Computed values

- InGaAlSb3 (C2221): GW (G0W0 from r²SCAN) calculated lowest direct band-gap energy E_dir 1.119 eV
- 1T-TiSe2: HSE06+D3(BJ) (remark: without LO-TO splitting) ω_max(Γ) 340 1/cm